DFT results

According to r²SCANh, cubic barium indium tantalate (Fm-3m, No. 225) has a magnetic moment of 0.00 μB per atom.

At the r2SCAN level, orthorhombic Ba3MgMn6Cu2As6Te2 (Imm2, No. 44) shows a magnetic moment of 0.00 μB per atom.

According to r2SCAN, hexagonal Zn3O (P-6m2, No. 187) has a magnetic moment of 0.00 μB per atom.

According to r²SCAN+U, Lu4FeSbO10 (P21/c) has a magnetic moment of 0.00 μB per atom.

According to r²SCAN+U, monoclinic Mo3O5 (C2/c, No. 15) has a magnetic moment of 0.00 μB per atom.

According to r2SCAN, orthorhombic CoInSn2 (Aea2, No. 41) (remark: the magnetic order is undecided) has a magnetic moment of 0.00 μB per atom.

At the r²SCAN+U level, orthorhombic Ti2AsF (Cmmm, No. 65) shows a magnetic moment of 0.00 μB per atom.

According to r²SCAN+rVV10, Bi4O5S (P4/mmm) has a magnetic moment of 0.00 μB per atom.

According to r²SCAN+rVV10, orthorhombic Sr2Au2SbAs (Pmmn, No. 59) has a magnetic moment of 0.00 μB per atom.

At the r²SCAN+U level, monoclinic CuNiCoFeO4 (P2_1/m, No. 11) shows a magnetic moment of 0.25 μB per atom.

At the r2SCAN level, orthorhombic Ag5Au3Si2 (Pmma, No. 51) shows a magnetic moment of 0.00 μB per atom.

According to r²SCAN+rVV10, triclinic SbS2F6 (P-1, No. 2) has a magnetic moment of 0.00 μB per atom.

According to r2SCAN, tetragonal Na4ZnNiO3 (P4/mmm, No. 123) (remark: the magnetic order is undecided) has a magnetic moment of 0.00 μB per atom.

According to r²SCAN+U, monoclinic Li4Ni3Sn3Nb2O16 (Cm, No. 8) has a magnetic moment of 0.00 μB per atom.

At the r2SCAN level, V2Al (I4/mmm) (remark: the magnetic order is undecided) shows a magnetic moment of 0.00 μB per atom.

According to r²SCAN+U, orthorhombic FeMoF6 (Pmn2_1, No. 31) has a magnetic moment of 0.00 μB per atom.